Calculated properties

HgZnSSe (R3m), (11-20) surface, 6.1 Å film by DFT (PBE) → electron affinity 4.32 eV
ordered Mg0.75Zn0.25O (No. 139), (100) face, 6.4 Å film by DFT (PBE) → electron affinity 2.59 eV
VReSeS3, nanosheet by DFT-LDA (remark: doubtful) → electron affinity 4.29 eV
PbI2, substitutional thallium impurity at the lead site (TlPb) in a sheet, 1 in 12 by DFT (PBEsol) → electron affinity 5.71 eV